Simulation summary

With G0W0@ωB97X-D3(BJ)//ωB97X-D3(BJ), we obtain for gaseous Co(CO)2(NO)(PMe3) (name: dicarbonyl(nitrosyl)(trimethylphosphine)cobalt) (remark: not checked against measurements; spin-contaminated) a binding energy of the occupied level numbered 31 from the HOMO, degenerate sets counted once of 20.2 eV, a binding energy of the occupied level numbered 32 from the HOMO, degenerate sets counted once of 21.7 eV, a binding energy of the occupied level numbered 33 from the HOMO, degenerate sets counted once of 23.0 eV, a binding energy of the occupied level numbered 34 from the HOMO, degenerate sets counted once of 24.9 eV, a binding energy of the occupied level numbered 35 from the HOMO, degenerate sets counted once of 34.4 eV and a binding energy of the occupied level numbered 36 from the HOMO, degenerate sets counted once of 35.3 eV.
Calculations on gaseous Ir(EtCp)(cod) (name: (1,5-cyclooctadiene)(ethylcyclopentadienyl)iridium) with G0W0@ωB97X-D3(BJ)//ωB97X-D3(BJ) (remark: not checked against measurements) yield a binding energy of the occupied level numbered 31 from the HOMO, degenerate sets counted once of 27.1 eV.